Simulation summary

## Ba3Bi4Cu2Mg2 in #164
r2SCAN results
density: 6.665 g cm⁻³
avg. NN distance r_NN: 3.045 Å
lattice parameter a: 4.786 Å
lattice parameter c: 17.88 Å
mean distance between the Bi site and its first-shell neighbors: 2.860 Å

## InNp2Pd2 in #127
HSE06 results
remark: not the ground state
net magnetic moment μ: 1.7 μB per atom

## AuCoS2 in #13
PET-OMat-S (machine-learned potential) results
formation energy per atom: -0.3 eV per atom

## chalcopyrite GaLiTe2
LDA results
average electron effective mass: 0.47 m_e

## AgCdNi2Sc4 in #166
PBEsol results
formation energy per atom: -0.3 eV per atom

## ilmenite CdO3Sn, -2% uniaxial strain parallel to [11-20]
r2SCAN results
strain energy: 2.844 meV atom⁻¹
uniaxial stress (tension positive): -3.435 GPa

## Ir2GeB2 in I4/mmm
PBEsol results
N(E) within ~0.2 eV of E_F: 0.352 states/eV per atom

## CIN in #160, external pressure of 1 GPa
HSE06+D3 results
theoretical VBM–CBM gap: 5.6 eV

## chalcopyrite P2SnZn in #122, -1% (001) biaxial strain
HSE06 results
theoretical VBM–CBM gap: 1.7 eV
measured: unstrained P2SnZn (chalcopyrite, I-42d): band gap 1.45 eV

## Fe2Mn5Ni3 in #123
MEAM (force field) results
frequency of the lowest Γ-point optical mode (negative values denote imaginary frequencies): 81.60 cm^-1

## CoPdTi4 in #123
r2SCAN results
atomic volume: 15 A^3/atom

## ordered Ba0.5SrCa0.5SnTiO6 in #160
rigid-ion Morse (force field) results
atomic volume: 13 A^3/atom

## Al6CoNi2Ru in #156
SG4 results
atomic volume: 14 A^3/atom

## Cu3Ag2In in C2
optPBE-vdW results
N(E) within ~0.2 eV of E_F: 0.301 states/eV per atom

## HgSSn in #63, external pressure of 2 GPa
r2SCAN+rVV10 results
atomic volume: 25 A^3/atom

## FeNi in #221
r2SCAN results
remark: doubtful: the cell is unstable against strain in DFT
C11: 119.1 GPa
C12: 212.9 GPa
C44: 36.79 GPa